Calculated properties

We ran r2SCAN+rVV10 on V2CrS4Se2 in P3m1 and found that its unit-cell parameter a is 3.182 Å and its c-axis lattice parameter is 19.09 Å.
When a neutral hafnium antisite on the rhodium site in Al3Rh2Hf3 in P-62m, #189 (24-atom cell) is calculated with DFT-HSE06, the density of states N(E) averaged over approximately EF ± 0.4 eV is 0.434 states/eV per atom.
We ran DFT-PBEsol on the (010) surface of Mo2W4Nb in Fmm2, #42 (8.9 Å film) and found that its density of states N(E) averaged over approximately EF ± 0.2 eV is 0.769 states/eV per atom.
When the (11-20) surface of Sn2AuSb in R3m, #160 (4.1 Å film) is calculated with BEEF-vdW (remark: doubtful: it includes the strain energy of another functional's geometry), the specific surface energy is 0.33 J m⁻².
We ran HISS on a silicon dopant on a nitrogen site in Sr2H3NO6 in P-62m, #189 (16.7% Si) and found that its computed largest energy gap near the Fermi level is 5.094 eV, its computed energy separation between the highest filled and lowest empty states is 0.812 eV, its net spin magnetic moment per cell is 1 μ_B and its maximum spin magnetic moment on a single atom is 0.281 μ_B.
We ran r2SCAN+D3(BJ) on an aluminum dopant on a boron site in bandylite (H4CuBO4Cl) (1 in 4) and found that its substitution energy is -1.21 eV.
We ran mBEEF on Ba8Pt3S in R-3m (remark: doubtful: it includes the strain energy of another functional's geometry) and found that its ΔHf is -0.91 eV per atom.
We ran DFT-PBEsol on ScHfP2 in R-3m and found that its ΘD (elastic) is 438.3 K.